First-principles data

Formula & Space group & System & Functional & Remark & Result \\
\hline
Si(001) with an overlayer of SiO$_2$ & - & O atom (bonded to 2 Si at 1.60 to 1.65 Å with an angle of 129°; 3.4 Å from the defect's centre; 1.4 Å into the amorphous SiO2 from the interface) at a Si dangling bond (backed by three Si, a model of the Pb1 centre) (charge -1; 0.4 Å into the Si from the interface) in a stack & r2SCAN ΔSCF on HSE06 geometries & atoms' shifts narrowly missed their lab check; one small model of the interface & E$_B$(O 1s, with defect) − E$_B$(O 1s, same atom without defect) -0.80 eV \\
amorphous InGaZnO$_4$ with a low mass density of 5.24 g cm⁻³ & - & O atom (neighbours Ga at 1.87 Å (which has 4 O), Ga at 1.91 Å (5 O), In at 2.14 Å (4 O); 3.65 Å from the defect) at an O vacancy (charge 0; the missing O was bonded to 2 In and 2 Zn; nearest metals In at 2.1 Å, In at 2.1 Å, Zn at 2.5 Å, Zn at 2.6 Å and Ga at 3.7 Å) & r2SCAN ΔSCF & not checked against measurements; a learned potential made the glass; includes a lasting rearrangement of the glass & O 1s core-level binding energy shift relative to the O average in the defect-free film -0.52 eV \\
non-crystalline Al$_2$O$_3$ layer over a non-crystalline In$_3$GaZn$_2$O$_8$ underlayer & - & O atom (bonded to 2 Zn at 1.94 to 2.11 Å and 2 In at 2.17 to 2.20 Å; 7.0 Å into the amorphous In3GaZn2O8 from the interface) in a stack & r2SCAN ΔSCF on HSE06 geometries & atoms' shifts narrowly missed their lab check; one small model of the interface & oxygen 1s binding energy minus its average over the interior of the amorphous In$_3$GaZn$_2$O$_8$ layer -0.15 eV \\
(101) face of alpha-cristobalite SiO$_2$ carrying 4.9 hydroxyls per square nanometre as single silanols & - & O atom (in a molecule with no bond to the surface; bonded to H and C; accepting 2 H bonds from O, donating an H bond to O) of intact adsorbed EtOH, coverage 0.61 per nm² & HSE06 ΔSCF on r2SCAN+rVV10 geometries & not checked against measurements & core-level O 1s binding-energy shift (relative to O bonded to H and C in gaseous EtOH) 0.16 eV \\
wurtzite AlN & P63mc & O on N's site next to S on N's site, charge 0, atom: O with 3 Al at 1.76 to 1.88 Å, part of the defect & PBEsol ΔSCF on r2SCAN geometries & such values missed their lab check & ΔE$_B$(O 1s) relative to O_N (q = +1) -2.59 eV \\
4H-SiC & P63mc & O on C's site next to interstitial O, 4H polytype, charge 0, on the C site with 4 Si at 1.89 Å, atom: O with 2 Si at 1.62 Å, part of the defect, the higher in binding energy of 2 such & PBEsol ΔSCF on r2SCAN geometries & such values missed their lab check & ΔE$_B$(O 1s) relative to O_C (q = +2) -3.07 eV \\
ZrSiO4 & I41/amd & vacancy of Zr, charge -2, atom: O with 1 O at 1.49 Å, 1 Si at 1.71 Å and 1 Zr at 2.38 Å, 2.3 Å from the defect & PBEsol ΔSCF on r2SCAN geometries & such values missed their lab check; less sure, as charge may have moved towards the hole & O 1s core-electron binding energy shift (ΔCEBE) relative to the pristine lattice 1.73 eV \\
amorphous In-Ga-Zn-O (In:Ga:Zn = 1:4:1) & - & O atom (neighbours Ga at 1.83 Å (which has 4 O), Ga at 1.92 Å (4 O), Ga at 2.15 Å (5 O)), defect-free, quenched sample 2 & HSE06 ΔSCF on r2SCAN geometries & not checked against measurements; a learned potential made the glass & O 1s core-level binding energy shift relative to the O average in the defect-free film 0.12 eV \\
monoclinic ZrO$_2$ & - & substitutional Sn impurity at the Zr site (Sn$_{Zr}$), charge -2, atom: O with 2 Zr at 1.99 to 2.10 Å and 1 Sn at 2.17 Å, 2.2 Å from the defect & PBEsol ΔSCF on r2SCAN geometries & such values missed their lab check & O 1s core-level shift relative to the same site in the perfect crystal -0.67 eV; O 1s XPS chemical shift vs. the mean of all oxygen sites in the defect-free crystal -0.89 eV \\
amorphous In-Ga-Zn oxide (In:Ga:Zn = 2:1:1) & - & O atom (neighbours In at 2.17 Å (which has 6 O), In at 2.18 Å (5 O), In at 2.19 Å (5 O), In at 2.24 Å (6 O)), defect-free, quenched sample 3 & r2SCAN ΔSCF & not checked against measurements; a learned potential made the glass & O 1s core-level binding energy shift relative to the O average in the defect-free film -0.40 eV \\
bare α-Al2O3(0001) & - & O atom (bonded to C and Si; one of 3 alike) of intact adsorbed Si(OEt)4, coverage 0.73 per nm² & r2SCAN ΔSCF on r2SCAN+rVV10 geometries & not checked against measurements & O 1s binding energy shift vs. O bound to C and Si in gaseous Si(OEt)4 0.47 eV; initial-state part of the O 1s shift (relative to O bonded to C and Si in gaseous Si(OEt)4) 1.30 eV; final-state (screening) part of the O 1s shift (relative to O bonded to C and Si in gaseous Si(OEt)4) -0.83 eV \\
amorphous In-Ga-Zn-O (In:Ga:Zn = 3:1:2) & - & O atom (neighbours Ga at 1.90 Å (which has 4 O), Zn at 1.96 Å (3 O), Zn at 2.08 Å (4 O), In at 2.26 Å (5 O); 2.98 Å from the defect) at an O vacancy (charge +2; the missing O was bonded to 1 In and 2 Zn; nearest metals Zn at 2.2 Å, In at 2.6 Å, Zn at 2.9 Å, Zn at 3.2 Å and In at 3.2 Å) & LAK ΔSCF on r2SCAN geometries & not checked against measurements; a learned potential made the glass; without the cell's charged background, about 0.2 eV higher per unit of positive charge & O 1s core-level binding energy shift relative to the O average in the defect-free film 1.23 eV \\
bare Si$_{0.5}$Ge$_{0.5}$(100) in the p(2×2) buckled-dimer reconstruction & - & O atom (bonded to H and C) of intact adsorbed hexafluoroacetylacetone (enol), coverage 0.82 per nm² & r2SCAN ΔSCF on r2SCAN+rVV10 geometries & not checked against measurements; one random arrangement of the alloy & core-level O 1s binding-energy shift (relative to O bonded to H and C in gaseous Hhfac) -2.61 eV; initial-state part of the O 1s shift (relative to O bonded to H and C in gaseous Hhfac) -1.05 eV; final-state (screening) part of the O 1s shift (relative to O bonded to H and C in gaseous Hhfac) -1.56 eV \\
m-HfO$_2$ & - & substitutional Sn impurity at the Hf site adjacent to interstitial F (Sn$_{Hf}$–F$_{i}$), charge -1, atom: O with 2 Hf at 2.04 to 2.05 Å and 1 Sn at 2.15 Å, 2.2 Å from the defect & r2SCAN ΔSCF & such values missed their lab check & O 1s core-level shift relative to the same site in the perfect crystal -0.35 eV; O 1s XPS chemical shift vs. the mean of all oxygen sites in the defect-free crystal -0.59 eV; O 1s initial-state CLS vs. the equivalent site in defect-free bulk -0.31 eV; core-hole screening component of the oxygen 1s XPS chemical shift vs. the same crystallographic site in the defect-free crystal -0.04 eV \\
Si(001) with an overlayer of Si$_4$O$_5$N$_2$ & - & O atom (bonded to 2 Si at 1.63 to 1.65 Å with an angle of 121°; 5.3 Å from the defect's centre; 1.9 Å into the Si from the interface) at interstitial H (charge -1; 0.7 Å into the Si from the interface) in a stack & PBEsol ΔSCF on HSE06 geometries & atoms' shifts narrowly missed their lab check; one small model of the interface & E$_B$(O 1s, with defect) − E$_B$(O 1s, same atom without defect) -0.19 eV; O 1s core-level shift in the initial-state approximation, with respect to the same atom in the absence of the defect -0.19 eV; final-state (screening) contribution to the O 1s binding energy shift relative to the same atom in the defect-free structure 0.00 eV \\
non-crystalline HfO$_2$ layer over a non-crystalline InGa$_3$Zn$_2$O$_8$ underlayer & - & O atom (bonded to 3 Hf at 2.02 to 2.29 Å; 2.1 Å from the defect's centre; 5.6 Å into the amorphous HfO2 from the interface) at an O vacancy (charge +2; 5.8 Å into the amorphous HfO2 from the interface) in a stack & r2SCAN ΔSCF on HSE06 geometries & atoms' shifts narrowly missed their lab check; one small model of the interface & E$_B$(O 1s, with defect) − E$_B$(O 1s, same atom without defect) 0.57 eV \\